When P-site N (N_P) in cubic InP (F-43m, no. 216) (neutral point defects, number density 1·10²⁰ cm⁻³) is calculated with r2SCAN + T-matrix and Boltzmann transport (remark: this method missed its lab check), the average defect scattering rate of 0.5 THz phonons from mass contrast alone is 0.0011 ns⁻¹, the average defect scattering rate of 1 THz phonons from mass contrast alone is 0.021 ns⁻¹, the average defect scattering rate of 1.5 THz phonons from mass contrast alone is 0.18 ns⁻¹, the average defect scattering rate of 2 THz phonons from mass contrast alone is 0.92 ns⁻¹ and the average defect scattering rate of 3 THz phonons from mass contrast alone is 0.74 ns⁻¹.
When H at a substitutional site (H_Ge) in diamond-cubic Ge (1E20 defects/cm3 of charge -3, H shifted off its lattice site (interstitial-like, adjacent vacancy), phonon scattering by carriers not included) is calculated with HSE06 (partly with r2SCAN force constants) + T-matrix and Boltzmann transport (remark: the same calculation in r2SCAN missed its lab check on dopants that give free carriers; rough, as its electronic state depends on the k-points; rough, as an atom is too loosely held to be harmonic), the average defect scattering rate of 0.5 THz phonons from mass contrast alone is 0.0098 ns⁻¹, the average defect scattering rate of 1 THz phonons from mass contrast alone is 0.16 ns⁻¹, the average defect scattering rate of 1.5 THz phonons from mass contrast alone is 0.85 ns⁻¹, the average defect scattering rate of 2 THz phonons from mass contrast alone is 4.5 ns⁻¹, the average defect scattering rate of 3 THz phonons from mass contrast alone is 33 ns⁻¹ and the average defect scattering rate of 4 THz phonons from mass contrast alone is 64 ns⁻¹.
When Cl on N's site in wurtzite GaN (P63mc) (charge +2, no free-carrier scattering, 1e20 defects/cm³) is calculated with HSE06 (partly with r2SCAN force constants) + T-matrix and Boltzmann transport (remark: the same calculation in r2SCAN missed its lab check on dopants that give free carriers), the average defect scattering rate of 1 THz phonons from mass contrast alone is 0.0040 ns⁻¹, the average defect scattering rate of 1.5 THz phonons from mass contrast alone is 0.021 ns⁻¹, the average defect scattering rate of 2 THz phonons from mass contrast alone is 0.066 ns⁻¹, the average defect scattering rate of 3 THz phonons from mass contrast alone is 0.36 ns⁻¹, the average defect scattering rate of 4 THz phonons from mass contrast alone is 1.5 ns⁻¹ and the average defect scattering rate of 6 THz phonons from mass contrast alone is 1.9 ns⁻¹.
We ran r2SCAN + T-matrix and Boltzmann transport on Sb at a substitutional site (Sb_C) in diamond (C) (charge +1, defect conc. 1E20 cm-3, w/o free-carrier scattering) (remark: this method missed its lab check on dopants that give free carriers) and found that its average defect scattering rate of 4 THz phonons from mass contrast alone is 6.7 ns⁻¹, its average defect scattering rate of 6 THz phonons from mass contrast alone is 130 ns⁻¹, its average defect scattering rate of 8 THz phonons from mass contrast alone is 890 ns⁻¹, its average defect scattering rate of 12 THz phonons from mass contrast alone is 100 ns⁻¹, its average defect scattering rate of 16 THz phonons from mass contrast alone is 60 ns⁻¹ and its average defect scattering rate of 24 THz phonons from mass contrast alone is 76 ns⁻¹.
When C-site O (O_C) in 3C-SiC (charge +2, defect conc. 1E20 cm-3, w/o free-carrier scattering) is calculated with r2SCAN + T-matrix and Boltzmann transport (remark: this method missed its lab check on dopants that give free carriers), the average defect scattering rate of 2 THz phonons from mass contrast alone is 0.0013 ns⁻¹, the average defect scattering rate of 3 THz phonons from mass contrast alone is 0.0070 ns⁻¹, the average defect scattering rate of 4 THz phonons from mass contrast alone is 0.024 ns⁻¹, the average defect scattering rate of 6 THz phonons from mass contrast alone is 0.14 ns⁻¹, the average defect scattering rate of 8 THz phonons from mass contrast alone is 0.67 ns⁻¹ and the average defect scattering rate of 12 THz phonons from mass contrast alone is 0.87 ns⁻¹.
When O on As's site in zinc-blende GaAs (F-43m) (neutral, 1 unpaired electron, O relaxed off the site, 1e20 defects/cm³) is calculated with HSE06 (partly with r2SCAN force constants) + T-matrix and Boltzmann transport (remark: the same calculation in r2SCAN missed its lab check; leaves out scattering by the defect's spin or reorientation), the average defect scattering rate of 0.5 THz phonons from mass contrast alone is 0.0072 ns⁻¹, the average defect scattering rate of 1 THz phonons from mass contrast alone is 0.12 ns⁻¹, the average defect scattering rate of 1.5 THz phonons from mass contrast alone is 0.70 ns⁻¹, the average defect scattering rate of 2 THz phonons from mass contrast alone is 3.6 ns⁻¹, the average defect scattering rate of 3 THz phonons from mass contrast alone is 20 ns⁻¹ and the average defect scattering rate of 4 THz phonons from mass contrast alone is 6.6 ns⁻¹.
We ran r2SCAN + T-matrix and Boltzmann transport on Y at a substitutional site (Y_Si) in Si-I (charge state -1, off-center Y, free-carrier scattering neglected, defect concentration 1×10²⁰ cm⁻³) (remark: this method missed its lab check on dopants that give free carriers; rough, as an atom is too loosely held to be harmonic) and found that its average defect scattering rate of 1 THz phonons from mass contrast alone is 0.14 ns⁻¹, its average defect scattering rate of 1.5 THz phonons from mass contrast alone is 0.87 ns⁻¹, its average defect scattering rate of 2 THz phonons from mass contrast alone is 4.0 ns⁻¹, its average defect scattering rate of 3 THz phonons from mass contrast alone is 110 ns⁻¹, its average defect scattering rate of 4 THz phonons from mass contrast alone is 94 ns⁻¹ and its average defect scattering rate of 6 THz phonons from mass contrast alone is 49 ns⁻¹.
We ran PBEsol (partly with r2SCAN force constants) + T-matrix and Boltzmann transport on Al-site Mn (Mn_Al) in alpha-Al2O3 (defect charge -1, spin moment 5 μB, concentration 1·10²⁰ cm⁻³, neglecting scattering by free electrons and holes) (remark: the same calculation in r2SCAN missed its lab check on dopants that give free carriers; leaves out scattering by the defect's spin or reorientation) and found that its average defect scattering rate of 2 THz phonons from mass contrast alone is 0.096 ns⁻¹, its average defect scattering rate of 3 THz phonons from mass contrast alone is 0.60 ns⁻¹, its average defect scattering rate of 4 THz phonons from mass contrast alone is 2.7 ns⁻¹, its average defect scattering rate of 6 THz phonons from mass contrast alone is 45 ns⁻¹, its average defect scattering rate of 8 THz phonons from mass contrast alone is 65 ns⁻¹ and its average defect scattering rate of 12 THz phonons from mass contrast alone is 30 ns⁻¹.
We ran HSE06 (partly with r2SCAN force constants) + T-matrix and Boltzmann transport on Al-site Mg (Mg_Al) in zincblende AlP (F-43m, no. 216) (charge -1, defect conc. 1E20 cm-3, w/o free-carrier scattering) (remark: the same calculation in r2SCAN missed its lab check on dopants that give free carriers) and found that its average defect scattering rate of 1 THz phonons from mass contrast alone is 0.00033 ns⁻¹, its average defect scattering rate of 1.5 THz phonons from mass contrast alone is 0.0019 ns⁻¹, its average defect scattering rate of 2 THz phonons from mass contrast alone is 0.0068 ns⁻¹, its average defect scattering rate of 3 THz phonons from mass contrast alone is 0.059 ns⁻¹, its average defect scattering rate of 4 THz phonons from mass contrast alone is 0.34 ns⁻¹ and its average defect scattering rate of 6 THz phonons from mass contrast alone is 0.73 ns⁻¹.
We ran PBEsol (partly with r2SCAN force constants) + T-matrix and Boltzmann transport on B-site As (As_B) in cubic BN (charge state +1, 1 unpaired electron, free-carrier scattering neglected, defect concentration 1 × 10²⁰ cm⁻³) (remark: the same calculation in r2SCAN missed its lab check on dopants that give free carriers; leaves out scattering by the defect's spin or reorientation; from a small supercell, whose images affect the defect strongly) and found that its average defect scattering rate of 3 THz phonons from mass contrast alone is 0.79 ns⁻¹, its average defect scattering rate of 4 THz phonons from mass contrast alone is 3.3 ns⁻¹, its average defect scattering rate of 6 THz phonons from mass contrast alone is 45 ns⁻¹, its average defect scattering rate of 8 THz phonons from mass contrast alone is 500 ns⁻¹, its average defect scattering rate of 12 THz phonons from mass contrast alone is 94 ns⁻¹ and its average defect scattering rate of 16 THz phonons from mass contrast alone is 66 ns⁻¹.
We ran r2SCAN + T-matrix and Boltzmann transport on Sn-site Au (Au_Sn) in rutile SnO2 (P4_2/mnm, no. 136) (charge +1, defect conc. 1E20 cm-3, w/o free-carrier scattering) (remark: this method missed its lab check on dopants that give free carriers) and found that its average defect scattering rate of 1.5 THz phonons from mass contrast alone is 0.46 ns⁻¹, its average defect scattering rate of 2 THz phonons from mass contrast alone is 2.2 ns⁻¹, its average defect scattering rate of 3 THz phonons from mass contrast alone is 30 ns⁻¹, its average defect scattering rate of 4 THz phonons from mass contrast alone is 23 ns⁻¹, its average defect scattering rate of 6 THz phonons from mass contrast alone is 17 ns⁻¹ and its average defect scattering rate of 8 THz phonons from mass contrast alone is 14 ns⁻¹.
We ran PBEsol (partly with r2SCAN force constants) + T-matrix and Boltzmann transport on Mn on Al's site in wurtzite AlN (P63mc) (charge +2, 2 unpaired electrons, no free-carrier scattering, 1e20 defects/cm³) (remark: the same calculation in r2SCAN missed its lab check on dopants that give free carriers; leaves out scattering by the defect's spin or reorientation) and found that its average defect scattering rate of 2 THz phonons from mass contrast alone is 0.16 ns⁻¹, its average defect scattering rate of 3 THz phonons from mass contrast alone is 0.99 ns⁻¹, its average defect scattering rate of 4 THz phonons from mass contrast alone is 4.3 ns⁻¹, its average defect scattering rate of 6 THz phonons from mass contrast alone is 64 ns⁻¹, its average defect scattering rate of 8 THz phonons from mass contrast alone is 46 ns⁻¹ and its average defect scattering rate of 12 THz phonons from mass contrast alone is 36 ns⁻¹.
We ran HSE06 (partly with r2SCAN force constants) + T-matrix and Boltzmann transport on Pt on Zn's site in ZnInGaO4 (R3m) (ordered model, charge +2, 2 unpaired electrons, no free-carrier scattering, 1e20 defects/cm³) (remark: the same calculation in r2SCAN missed its lab check on dopants that give free carriers; leaves out scattering by the defect's spin or reorientation; the real, disordered material conducts heat much less well) and found that its average defect scattering rate of 0.5 THz phonons from mass contrast alone is 0.020 ns⁻¹, its average defect scattering rate of 1 THz phonons from mass contrast alone is 0.42 ns⁻¹, its average defect scattering rate of 1.5 THz phonons from mass contrast alone is 3.7 ns⁻¹, its average defect scattering rate of 2 THz phonons from mass contrast alone is 43 ns⁻¹, its average defect scattering rate of 3 THz phonons from mass contrast alone is 39 ns⁻¹ and its average defect scattering rate of 4 THz phonons from mass contrast alone is 47 ns⁻¹.
When Si-site Zr (Zr_Si) in beta-Si3N4 (neutral point defects, number density 1·10²⁰ cm⁻³) is calculated with PBEsol (partly with r2SCAN force constants) + T-matrix and Boltzmann transport (remark: the same calculation in r2SCAN missed its lab check; this method makes the pure crystal's conductivity far too high), the average defect scattering rate of 2 THz phonons from mass contrast alone is 0.98 ns⁻¹, the average defect scattering rate of 3 THz phonons from mass contrast alone is 7.8 ns⁻¹, the average defect scattering rate of 4 THz phonons from mass contrast alone is 27 ns⁻¹, the average defect scattering rate of 6 THz phonons from mass contrast alone is 140 ns⁻¹, the average defect scattering rate of 8 THz phonons from mass contrast alone is 76 ns⁻¹ and the average defect scattering rate of 12 THz phonons from mass contrast alone is 56 ns⁻¹.
We ran r2SCAN + T-matrix and Boltzmann transport on Mg-site Zn (Zn_Mg) in periclase (MgO) (neutral point defects, number density 1·10²⁰ cm⁻³) (remark: this method missed its lab check) and found that its average defect scattering rate of 2 THz phonons from mass contrast alone is 0.31 ns⁻¹, its average defect scattering rate of 3 THz phonons from mass contrast alone is 2.3 ns⁻¹, its average defect scattering rate of 4 THz phonons from mass contrast alone is 14 ns⁻¹, its average defect scattering rate of 6 THz phonons from mass contrast alone is 180 ns⁻¹, its average defect scattering rate of 8 THz phonons from mass contrast alone is 38 ns⁻¹ and its average defect scattering rate of 12 THz phonons from mass contrast alone is 18 ns⁻¹.
We ran r2SCAN + T-matrix and Boltzmann transport on Se on O's site in beta-Ga2O3 (C2/m) (threefold (two octahedral Ga neighbors) O site, neutral, 1e20 defects/cm³) (remark: this method missed its lab check) and found that its average defect scattering rate of 1.5 THz phonons from mass contrast alone is 0.39 ns⁻¹, its average defect scattering rate of 2 THz phonons from mass contrast alone is 1.7 ns⁻¹, its average defect scattering rate of 3 THz phonons from mass contrast alone is 21 ns⁻¹, its average defect scattering rate of 4 THz phonons from mass contrast alone is 27 ns⁻¹ and its average defect scattering rate of 6 THz phonons from mass contrast alone is 26 ns⁻¹.
When Hf-site Si (Si_Hf) in monoclinic HfO2 (charge -2, defect conc. 1E20 cm-3, w/o free-carrier scattering) is calculated with HSE06 (partly with r2SCAN force constants) + T-matrix and Boltzmann transport (remark: the same calculation in r2SCAN missed its lab check on dopants that give free carriers; the host's anharmonic force constants fit less well than usual), the average defect scattering rate of 1.5 THz phonons from mass contrast alone is 0.70 ns⁻¹, the average defect scattering rate of 2 THz phonons from mass contrast alone is 2.1 ns⁻¹, the average defect scattering rate of 3 THz phonons from mass contrast alone is 12 ns⁻¹, the average defect scattering rate of 4 THz phonons from mass contrast alone is 37 ns⁻¹, the average defect scattering rate of 6 THz phonons from mass contrast alone is 51 ns⁻¹ and the average defect scattering rate of 8 THz phonons from mass contrast alone is 20 ns⁻¹.
We ran HSE06 (partly with r2SCAN force constants) + T-matrix and Boltzmann transport on Sb on B's site in cubic BAs (F-43m) (charge +2, no free-carrier scattering, 1e20 defects/cm³) (remark: the same calculation in r2SCAN missed its lab check on dopants that give free carriers; from a small supercell, whose images affect the defect strongly) and found that its average defect scattering rate of 1.5 THz phonons from mass contrast alone is 0.60 ns⁻¹, its average defect scattering rate of 2 THz phonons from mass contrast alone is 2.5 ns⁻¹, its average defect scattering rate of 3 THz phonons from mass contrast alone is 35 ns⁻¹, its average defect scattering rate of 4 THz phonons from mass contrast alone is 130 ns⁻¹, its average defect scattering rate of 6 THz phonons from mass contrast alone is 37 ns⁻¹ and its average defect scattering rate of 8 THz phonons from mass contrast alone is 47 ns⁻¹.
We ran r2SCAN + T-matrix and Boltzmann transport on Be-site B (B_Be) in wurtzite BeO (P6_3mc, no. 186) (charge state -1, off-center B, free-carrier scattering neglected, defect concentration 1×10²⁰ cm⁻³) (remark: this method missed its lab check on dopants that give free carriers) and found that its average defect scattering rate of 3 THz phonons from mass contrast alone is 0.0019 ns⁻¹, its average defect scattering rate of 4 THz phonons from mass contrast alone is 0.0062 ns⁻¹, its average defect scattering rate of 6 THz phonons from mass contrast alone is 0.035 ns⁻¹, its average defect scattering rate of 8 THz phonons from mass contrast alone is 0.13 ns⁻¹, its average defect scattering rate of 12 THz phonons from mass contrast alone is 1.1 ns⁻¹ and its average defect scattering rate of 16 THz phonons from mass contrast alone is 1.2 ns⁻¹.
When Zn-site Fe (Fe_Zn) in wurtzite ZnO (defect charge +1, spin moment 5 μB, concentration 1·10²⁰ cm⁻³, neglecting scattering by free electrons and holes) is calculated with HSE06 (partly with r2SCAN force constants) + T-matrix and Boltzmann transport (remark: the same calculation in r2SCAN missed its lab check on dopants that give free carriers; leaves out scattering by the defect's spin or reorientation; the longest shear waves are probably too slow), the average defect scattering rate of 0.5 THz phonons from mass contrast alone is 0.00023 ns⁻¹ and the average defect scattering rate of 1 THz phonons from mass contrast alone is 0.0035 ns⁻¹.
We ran HSE06 (partly with r2SCAN force constants) + T-matrix and Boltzmann transport on Ge-site Sn (Sn_Ge) in zincblende GeSi (ordered cell, neutral defect density 1e20 cm⁻³) (remark: the same calculation in r2SCAN missed its lab check; the real, disordered material conducts heat much less well) and found that its average defect scattering rate of 0.5 THz phonons from mass contrast alone is 0.0039 ns⁻¹, its average defect scattering rate of 1 THz phonons from mass contrast alone is 0.073 ns⁻¹, its average defect scattering rate of 1.5 THz phonons from mass contrast alone is 0.50 ns⁻¹, its average defect scattering rate of 2 THz phonons from mass contrast alone is 3.0 ns⁻¹, its average defect scattering rate of 3 THz phonons from mass contrast alone is 32 ns⁻¹ and its average defect scattering rate of 4 THz phonons from mass contrast alone is 17 ns⁻¹.